Calculated properties

According to BEEF-vdW, Nb₂PtGa₃ (P6₃/mmc, no. 194) has a DOS near EF (about ±0.4 eV) of 0.393 states/eV per atom.
At the MS-B86bl level, a free-standing 2D crystal of TiV₂Se₆ shows a DOS near EF (about ±0.4 eV) of 0.356 states/eV per atom, a spin polarisation near the Fermi level of 65.00 % and a maximum local spin moment of 1.353 Bohr magnetons.
At the r2SCAN+rVV10 level, CuCr2O4 (I41/amd) (remark: doubtful: the cell's symmetry or starting geometry may have kept it from a lower structure) shows a DOS near EF (about ±0.4 eV) of 0.474 states/eV per atom.
According to DFT (PBEsol), Mn3SnGe2 (P6/mmm) has a DOS near EF (about ±0.4 eV) of 0.608 states/eV per atom, a spin polarisation near the Fermi level of -7.33 % and a maximum local spin moment of 2.002 Bohr magnetons.
At the HSE03 level, a neutral Y monovacancy (next to 3 Hf, 12 Ni and 1 Y) in Y₃HfNi₈ (R3m, no. 160) (supercell of 36 atoms) shows a DOS near EF (about ±0.4 eV) of 0.536 states/eV per atom.
According to HISS, CsHg (P-1) has a DOS near EF (about ±0.4 eV) of 0.612 states/eV per atom.
At the SOGGA11 level, Y2SiS (I41/amd) shows a DOS near EF (about ±0.4 eV) of 0.264 states/eV per atom.
According to HSE06 hybrid DFT, Ca₃Pd₉B₂Ge (P-3, no. 147) has a DOS near EF (about ±0.4 eV) of 0.275 states/eV per atom.